{"formula": "amorphous indium-gallium oxide (2:1 In:Ga)", "case": "O atom (bonded to 2 In and 1 Ga; 3.15 Å from the defect) at an O vacancy holding two H (charge +2; as one H on metal and a hydroxyl; the missing O was bonded to 1 In and 2 Ga; nearest metals Ga at 1.8 Å, Ga at 2.0 Å, In at 2.6 Å, In at 3.3 Å and In at 3.3 Å)", "xc": "r²SCAN", "remark": "such values missed their lab check; a learned potential made the glass; includes a lasting rearrangement of the glass", "¹⁷O quadrupole coupling C_Q (eQV_zz/h) [MHz]": 5.15, "quadrupolar asymmetry parameter ηQ": 0.81}
{"formula": "amorphous gallium-zinc oxide (2:1 Ga:Zn)", "case": "O atom (neighbours Ga at 1.86 Å (which has 4 O), Ga at 1.87 Å (4 O), Zn at 1.98 Å (4 O); 2.4 Å from the defect) at an O vacancy (charge +2; the missing O was bonded to 2 Ga and 1 Zn; nearest metals Zn at 1.7 Å, Ga at 2.2 Å, Ga at 2.6 Å, Ga at 3.1 Å and Zn at 3.1 Å)", "xc": "r²SCAN", "remark": "such values missed their lab check; a learned potential made the glass; includes a lasting rearrangement of the glass", "¹⁷O quadrupole coupling C_Q (eQV_zz/h) [MHz]": 5.63, "quadrupolar asymmetry parameter ηQ": 0.59}
{"formula": "amorphous indium-zinc oxide (1:5 In:Zn)", "case": "O atom (bonded to 2 In and 2 Zn; 2.53 Å from the defect) at an O vacancy (charge +2; the missing O was bonded to 4 Zn; nearest metals Zn at 1.9 Å, Zn at 2.2 Å, Zn at 2.5 Å, Zn at 2.5 Å and Zn at 3.3 Å)", "xc": "r²SCAN", "remark": "such values missed their lab check; a learned potential made the glass; the sign means little, as η is near 1", "¹⁷O quadrupole coupling C_Q (eQV_zz/h) [MHz]": 1.71, "quadrupolar asymmetry parameter ηQ": 0.99}
{"formula": "amorphous In-Ga oxide (In:Ga = 1:1)", "case": "O atom (bonded to 2 In and 1 Ga at 1.91 to 2.14 Å), defect-free, quenched sample 8", "xc": "r²SCAN", "remark": "such values missed their lab check; a learned potential made the glass", "¹⁷O quadrupole coupling C_Q (eQV_zz/h) [MHz]": 5.74, "quadrupolar asymmetry parameter ηQ": 0.32}
{"formula": "amorphous Ga2O3", "case": "O atom (bonded to 3 Ga; 2.92 Å from the defect) at an O vacancy (charge +2; the missing O was bonded to 3 Ga; nearest metals Ga at 1.9 Å, Ga at 2.2 Å, Ga at 2.9 Å, Ga at 3.0 Å and Ga at 3.2 Å)", "xc": "r²SCAN", "remark": "such values missed their lab check; a learned potential made the glass; includes a lasting rearrangement of the glass", "¹⁷O quadrupole coupling C_Q (eQV_zz/h) [MHz]": 5.70, "quadrupolar asymmetry parameter ηQ": 0.62}
{"formula": "amorphous gallium-zinc oxide (1:5 Ga:Zn)", "case": "O atom (bonded to 4 Zn at 1.91 to 2.08 Å), sample 5, generated by quenching, no defect introduced", "xc": "HSE06 on r²SCAN geometries", "remark": "such values missed their lab check; a learned potential made the glass", "¹⁷O quadrupole coupling C_Q (eQV_zz/h) [MHz]": -2.31}
{"formula": "amorphous In-Ga-Zn oxide (In:Ga:Zn = 4:1:1)", "case": "O atom (bonded to 4 In at 2.08 to 2.32 Å), defect-free, quenched sample 6", "xc": "r²SCAN", "remark": "such values missed their lab check; a learned potential made the glass", "¹⁷O quadrupole coupling C_Q (eQV_zz/h) [MHz]": 2.25, "quadrupolar asymmetry parameter ηQ": 0.62}
{"formula": "amorphous In-Ga-Zn oxide (In:Ga:Zn = 1:2:1)", "case": "O atom (bonded to 2 Ga and 1 Zn; 3.83 Å from the defect) at interstitial H (charge +1; as a hydroxyl; nearest metals Ga at 2.5 Å, In at 2.7 Å, In at 3.0 Å, Zn at 3.0 Å and Ga at 3.1 Å)", "xc": "LAK on r²SCAN geometries", "remark": "such values missed their lab check; a learned potential made the glass", "¹⁷O quadrupole coupling C_Q (eQV_zz/h) [MHz]": 5.37}